- tantalum diboride (100) [I41/amd, no. 141], 4.8 Å film: r²SCAN+rVV10 electron work function 5.31 eV; vs measured: TaB2 (P6/mmm): work function = 4.09 eV (298 K)
- Ni5GeS2 [I4/mmm, no. 139], two-dimensional crystal, 1 layer: r²SCAN+rVV10 electron work function 5.31 eV
- In2Sc6N (111) [Fm-3m, no. 225], 5.1 Å film: HISS electron work function 4.17 eV
- Ga2ZnAuBa (100) [I-4m2, no. 119], 9.2 Å film: PBEsol electron work function 3.60 eV
- Au2NiLa2 (010) [C2/m, no. 12], 6.0 Å film: r2SCAN electron work function 3.22 eV
- Ru2Co2NiAl5 [R-3m], (11-20) surface, 8.2 Å film: HSE06 electron work function 4.74 eV
- AlIn2As3 (10-10) [P-3m1, no. 164], 16.9 Å film: PBEsol electron work function 4.44 eV
- Zr3MoRu2Si3 [Amm2], (010) surface, 5.9 Å film: PBEsol electron work function 4.00 eV